Computed values

formula  space group  system  method  remark  structural energy difference relative to the C2/m form [meV atom⁻¹]
MgZnO2  P3m1  -  DFT-LDA  doubtful: it includes the strain energy of another functional's geometry  13.33
ferroelectric LiNbO3  R3c  started as R3c  GGA-PBE  doubtful: it includes the strain energy of another functional's geometry  -46.15